DFT results

Crystal	Symmetry	Method	Result
ordered SnTe₀.₇₅S₀.₂₅	Pmn2₁, #31	r2SCAN+rVV10	me* 0.25 m₀
PdZnSr₂O₅	Cmc2₁, #36	DFT (r2SCAN)	elastic shear modulus 43.0 GPa; Young modulus 110 GPa; transverse contraction ratio 0.28; crystallographic density Dx 5.92 g/cm3; bulk modulus B 78.5 GPa; universal anisotropy factor AU 1.5
In₆IrMg₂Sc₂	P4/mmm, #123	DFT (r2SCAN)	reflectivity (450 nm) 51 %; reflectivity (550 nm) 58 %; reflectivity (633 nm) 60 %; reflectivity (650 nm) 60 %
RhV3S8	C2	hybrid DFT (HSE06)	calculated smallest direct gap 0.60 eV
In2Se2S	C2/m	r2SCAN+rVV10	electric field gradient (EFG) Vzz at sulfur nuclei 5.83 ×10²¹ V/m²; asymmetry parameter of the electric field gradient at S 0.61; magnitude of e²qQ/h at the S site 9.78 MHz; highest S NQR frequency 5.18 MHz
C10H22O2Sn	P-1	r2SCAN+rVV10	calculated bandgap 3.73 eV
SnTlCsSe₃	C2/m, #12	r2SCAN+rVV10 shifted to the HSE06 gap	index of refraction for b-polarized light (589 nm) 2.58; refractive index along the c axis at 589 nm 2.73; refractive index at 589 nm normal to the bc plane 2.92
SrB₂S₄	R3̄, #148	GW (G0W0@r2SCAN)	calculated smallest direct gap 4.75 eV; quasiparticle renormalization factor Z at the VBM 0.77; Z(CBM) 0.80; calculated SOC-corrected band gap 4.75 eV; calculated SOC-corrected minimum direct gap 4.75 eV